DFT results

planar-constrained hexagonal h-AlN with 8.33% of the cations replaced by Ca and 8.33% by Ti, clamped to the wurtzite phase's (0001) plane at -2% biaxial strain, one quasi-random Al40Ca4Ti4N48 cell | r2SCAN+rVV10 | mean Bader charge of Al: 2.52 e | mean Bader charge of Ca: 1.33 e | mean Bader charge of Ti: 2.05 e | mean Bader charge of N: -2.38 e